DFT results

compound  space group  case  theory  result  experiment
In2SbBi  P4mm, tetragonal  -  PBE+D3(BJ)  lattice constant a 4.882 Å; lattice constant c 4.780 Å; density 8.166 g/cm³; mean distance to the nearest neighbour 3.078 Å; shortest distance from In to its first shell of neighbours 3.064 Å; longest distance from In to its first shell of neighbours 3.812 Å  -
TiCo2Al  P4/mmm  +1% biaxial strain in the (001) plane  GGA-PBE  lattice constant a 2.975 Å; lattice constant c 5.707 Å; density 6.336 g/cm³; mean distance to the nearest neighbour 2.541 Å; shortest distance from Al to its first shell of neighbours 2.544 Å; longest distance from Al to its first shell of neighbours 2.544 Å  -
Ge3Si  Pmn2_1, orthorhombic  -  GGA-PBEsol  lattice constant a 3.960 Å; lattice constant b 6.530 Å; lattice constant c 6.848 Å; density 4.613 g/cm³; mean distance to the nearest neighbour 2.405 Å; shortest distance from Ge to its first shell of neighbours 2.398 Å  -
CoCuZn4Hg4  Cmm2, orthorhombic  -  GGA-PBE  lattice constant a 6.012 Å; lattice constant b 8.329 Å; lattice constant c 16.54 Å; density 9.515 g/cm³; mean distance to the nearest neighbour 2.516 Å; shortest distance from Cu to its first shell of neighbours 2.452 Å  -
WTaO4  I-4m2, tetragonal  at 12 GPa, starting from the I-4m2 structure  GGA-PBEsol  lattice constant a 3.939 Å; lattice constant c 8.202 Å; density 11.19 g/cm³; mean distance to the nearest neighbour 1.970 Å; shortest distance from W to another atom 1.970 Å  -
MgZn5O6  Cm, monoclinic  -  GGA-PBE  lattice constant a 17.04 Å; lattice constant b 3.288 Å; lattice constant c 5.272 Å; density 5.030 g/cm³; mean distance to the nearest neighbour 1.994 Å; β of the conventional cell 90.00 °  -
In2Ga2SSe3  R3m, rhombohedral  biaxial ε∥ = -0.8%, (0001) plane  PBE+D3(BJ)  lattice constant a 3.821 Å; lattice constant c 48.74 Å; density 5.158 g/cm³; mean distance to the nearest neighbour 2.535 Å; shortest distance from Se to its first shell of neighbours 2.492 Å; longest distance from Se to its first shell of neighbours 2.616 Å  -
AgCrO2  C2/m  -0.75% biaxial strain in the (010) plane  GGA-PBEsol  lattice constant a 4.946 Å; lattice constant b 2.982 Å; lattice constant c 6.383 Å; density 6.978 g/cm³; mean distance to the nearest neighbour 1.993 Å; shortest distance from Cr to its first shell of neighbours 1.964 Å  unstrained AgCrO2 (R-3m): density = 6850 kg/m³